Calculated properties

compound & system & method & remark & bare-substrate work function [eV] \\
\hline
bare (110)-oriented molybdenum surface & ordered monolayer of the carboxylic acid C12H24O2 (R-COOH → RCOO* + ½ H2, R = undecyl), areal density 4.77 nm⁻², 1-molecule supercell & rev-vdW-DF2 & not checked against measurements & 4.83 \\
bare (110)-oriented tungsten surface & ordered monolayer of the phosphonic acid C8H19O3P (R-PO(OH)2 → RPO3* + H2, R = octyl), areal density 4.04 nm⁻², 2-molecule supercell & optB88-vdW on rev-vdW-DF2 geometries & not checked against measurements; noisy by about 0.05 eV & 5.07 \\
bare (111)-oriented copper surface & ordered monolayer of the amine C8H19N (R-NH2 → RNH2*, R = octyl), areal density 4.55 nm⁻², 1-molecule supercell & optB88-vdW on rev-vdW-DF2 geometries & not checked against measurements; noisy by about 0.05 eV & 5.08 \\
bare TiN(100) & ordered monolayer of the thiol C6H6S (R-SH → RS* + ½ H2, R = phenyl), 4.48 molecules per nm², 2 per cell & optB88-vdW on rev-vdW-DF2 geometries & not checked against measurements; noisy by about 0.05 eV & 3.19 \\
bare (110)-oriented tantalum surface & ordered monolayer of the carboxylic acid C19H38O2 (R-COOH → RCOO* + ½ H2, R = octadecyl), areal density 4.35 nm⁻², 1-molecule supercell & r2SCAN+rVV10 on rev-vdW-DF2 geometries & not checked against measurements & 5.01 \\
bare Ru(0001) & ordered monolayer of the carboxylic acid C12H24O3 (R-COOH → RCOO* + ½ H2, R = 11-hydroxyundecyl), 3.97 molecules per nm², 1 per cell & optB88-vdW on rev-vdW-DF2 geometries & not checked against measurements; noisy by about 0.05 eV & 5.32 \\
bare (111)-oriented silver surface & ordered monolayer of the thiol C2H6S (R-SH → RS* + ½ H2, R = ethyl), areal density 4.63 nm⁻², 1-molecule supercell & optB88-vdW on rev-vdW-DF2 geometries & not checked against measurements; noisy by about 0.05 eV & 4.77 \\